{"compound": "θ-Al2O3", "space_group": "#12", "system": "Mg_Al–Mg_Al pair, charge 0, spin 1, on the Al site with 6 O at a mean 1.93 Å and the Al site with 6 O at a mean 1.93 Å, about Ci symmetry, nucleus: O with 3 Al at 1.76 to 1.89 Å, 2.95 Å from the atom with the most spin, mean of 2 alike", "method": "HSE06", "isotropic ¹⁷O hyperfine constant A_iso [MHz]": -2.50, "anisotropic part b of the ¹⁷O hyperfine interaction (A∥ = a_iso + 2b) [MHz]": -2.61, "¹⁷O quadrupolar coupling constant C_Q [MHz]": 2.60, "quadrupole asymmetry parameter": 0.24, "integrated spin magnetization in the atom's Voronoi volume [electrons]": 0.028, "s-orbital spin population in the atom's PAW sphere [electrons]": 0.001}
{"compound": "m-O2Zr", "system": "Rh_Zr, charge +2, spin 3/2, about C1 symmetry, nucleus: O with 1 Rh at 2.13 Å and 3 Zr at 2.20 to 2.50 Å, 2.13 Å from the atom with the most spin", "method": "PBEsol on HSE06 geometries", "remark": "a lower, rearranged state exists", "isotropic ¹⁷O hyperfine constant A_iso [MHz]": -2.87, "anisotropic part b of the ¹⁷O hyperfine interaction (A∥ = a_iso + 2b) [MHz]": -2.31, "¹⁷O quadrupolar coupling constant C_Q [MHz]": -4.53, "integrated spin magnetization in the atom's Voronoi volume [electrons]": 0.054}
{"compound": "baddeleyite-type HfO2", "system": "Sn_Hf–Sc_Hf pair, charge 0, spin 1/2, about C1 symmetry, nucleus: O with 3 Hf at 2.04 to 2.19 Å, 2.69 Å from the atom with the most spin", "method": "r2SCAN on HSE06 geometries", "remark": "in a test radical the isotropic part was over 25% off the all-electron value", "isotropic ¹⁷O hyperfine constant A_iso [MHz]": -14.6, "anisotropic part b of the ¹⁷O hyperfine interaction (A∥ = a_iso + 2b) [MHz]": -12.8}
{"compound": "ordered Hf0.5Zr0.5O2", "space_group": "#7", "system": "Sc_Hf–C_O pair, polar orthorhombic phase, Hf and Zr in alternate (001) planes, charge +2, spin 1/2, on the O site with 1 Hf and 2 Zr at a mean 2.11 Å, about C1 symmetry, nucleus: O with 1 C at 1.36 Å, 1 Sc at 2.17 Å, 1 Hf at 2.21 Å and 1 Zr at 2.60 Å, 1.36 Å from the atom with the most spin", "method": "HSE06", "isotropic ¹⁷O hyperfine constant A_iso [MHz]": -13.4, "anisotropic part b of the ¹⁷O hyperfine interaction (A∥ = a_iso + 2b) [MHz]": -19.5, "¹⁷O quadrupolar coupling constant C_Q [MHz]": -7.37, "quadrupole asymmetry parameter": 0.69, "integrated spin magnetization in the atom's Voronoi volume [electrons]": 0.112, "s-orbital spin population in the atom's PAW sphere [electrons]": 0.002}
{"compound": "alpha-quartz O2Si", "system": "Cd_Si, charge -1, spin 1/2, about C1 symmetry, nucleus: O with 2 Si at 1.60 to 1.62 Å, 2.55 Å from the atom with the most spin", "method": "PBEsol on HSE06 geometries", "isotropic ¹⁷O hyperfine constant A_iso [MHz]": -0.98, "anisotropic part b of the ¹⁷O hyperfine interaction (A∥ = a_iso + 2b) [MHz]": -10.7, "¹⁷O quadrupolar coupling constant C_Q [MHz]": -4.93, "integrated spin magnetization in the atom's Voronoi volume [electrons]": 0.062}
{"compound": "cubic O3Y2", "system": "N_O–Ca_Y pair, charge -1, spin 1/2, on the Y site with 6 O at a mean 2.28 Å, about C1 symmetry, nucleus: O with 3 Y at 2.21 to 2.29 Å and 1 Ca at 2.38 Å, 3.1 Å from the atom with the most spin", "method": "DD-PBE0 on HSE06 geometries", "isotropic ¹⁷O hyperfine constant A_iso [MHz]": -2.40, "anisotropic part b of the ¹⁷O hyperfine interaction (A∥ = a_iso + 2b) [MHz]": -2.00, "¹⁷O quadrupolar coupling constant C_Q [MHz]": -0.97, "integrated spin magnetization in the atom's Voronoi volume [electrons]": 0.010}